amorphous Si3N4 with 4.3 NH2 and 4.3 NH per nm², tetrakis(dimethylamido)hafnium adsorbed on a full inhibitor layer of acetic acid (bound by AcOH + NH2* → C2H3O2* + NH3; 4.3 per nm²), 1.16 nm² cell
functional: transition-state theory on HSE06-D3(BJ)//r2SCAN+rVV10
remark: not checked against measurements; one patch of a glass that a learned potential made; the slab has a lower form; with estimated vibrations
Arrhenius activation energy of molecular desorption at 250 °C: 0.72 eV
log10(k_des/s⁻¹) for molecular desorption at 150 °C: 10.6
log10(k_des/s⁻¹) for molecular desorption at 250 °C: 12.2

amorphous SiO2 surface with an OH density of 4.1 nm⁻², hexamethyldisilazane adsorbed, 1.45 nm² supercell
functional: transition-state theory on rev-vdW-DF2//r2SCAN+rVV10
remark: not checked against measurements; one patch of a glass that a learned potential made; the reference surface relaxed to a lower form; the slab has a lower form
Arrhenius activation energy of molecular desorption at 250 °C: 1.01 eV
log10(k_des/s⁻¹) for molecular desorption at 150 °C: 6.8
log10(k_des/s⁻¹) for molecular desorption at 250 °C: 9.1
log10(k_des/s⁻¹) for molecular desorption at 350 °C: 10.7
log10(k_des/s⁻¹) for molecular desorption at 450 °C: 11.8

W (110), bare, HfCl4 adsorbed on a full inhibitor layer of methanesulfonic acid (bound by MeSO3H → CH3SO3* + ½ H2; 6.1 per nm²), 1.48 nm² supercell
functional: transition-state theory on rev-vdW-DF2//r2SCAN+rVV10
remark: not checked against measurements; with estimated vibrations
Arrhenius activation energy of molecular desorption at 250 °C: 0.86 eV
log10(k_des/s⁻¹) for molecular desorption at 150 °C: 8.0
log10(k_des/s⁻¹) for molecular desorption at 250 °C: 10.0
log10(k_des/s⁻¹) for molecular desorption at 350 °C: 11.3

amorphous Al2O3 surface with an OH density of 7.2 nm⁻², MoO2Cl2 adsorbed on a full inhibitor layer of 1,2,4-triazole (bound by triazole + OH* → C2H2N3* + H2O; 2.7 per nm²), less one molecule per cell,, 1.11 nm² supercell
functional: transition-state theory on r2SCAN+rVV10
remark: not checked against measurements; one patch of a glass that a learned potential made; the slab has a lower form; with estimated vibrations
Arrhenius activation energy of molecular desorption at 400 °C: 1.43 eV
log10 of the prefactor of molecular desorption in s⁻¹ at 400 °C: 17.0
log10(k_des/s⁻¹) for molecular desorption at 250 °C: 3.2
log10(k_des/s⁻¹) for molecular desorption at 400 °C: 6.3
log10(k_des/s⁻¹) for molecular desorption at 550 °C: 8.3

bare Ru(0001), bis(ethylcyclopentadienyl)ruthenium adsorbed on a full inhibitor layer of butanethiol (bound by BuSH → C4H9S* + ½ H2; 5.7 per nm²), less one molecule per cell,, 1.57 nm² cell
functional: transition-state theory on r2SCAN+rVV10
remark: not checked against measurements; with estimated vibrations
Arrhenius activation energy of molecular desorption at 250 °C: 0.57 eV
log10 of the prefactor of molecular desorption in s⁻¹ at 250 °C: 18.2
log10(k_des/s⁻¹) for molecular desorption at 150 °C: 11.5
log10(k_des/s⁻¹) for molecular desorption at 250 °C: 12.8